Computed values

- GaP, positive charge carriers (holes): HSE06 + SOC Seebeck coefficient (1e+18 cm⁻³ doping, 900 K) 675 μV K⁻¹, Seebeck coefficient (1e+19 cm⁻³ doping, 900 K) 477 μV K⁻¹, Seebeck coefficient (1e+20 cm⁻³ doping, 900 K) 283 μV K⁻¹, Seebeck coefficient (1e+21 cm⁻³ doping, 900 K) 114 μV K⁻¹
- Al2CuAgO4 (space group P-6m2, no. 187), positive charge carriers (holes): r2SCAN + SOC (remark: The undoped crystal's own electrons and holes change the coefficient by 10 μV/K or more up to 10¹⁸ per cm³ at 900 K, and the second set's often at heavier doping and lower temperature too. Those values hang on the gap, and on giving electrons and holes the same relaxation time. r2SCAN usually makes a gap too narrow. HSE06 gives these bands a gap of 2.34 eV) Seebeck coefficient (1e+18 cm⁻³ doping, 900 K) 687 μV K⁻¹, Seebeck coefficient (1e+19 cm⁻³ doping, 900 K) 647 μV K⁻¹, Seebeck coefficient (1e+20 cm⁻³ doping, 900 K) 450 μV K⁻¹, Seebeck coefficient (1e+21 cm⁻³ doping, 900 K) 247 μV K⁻¹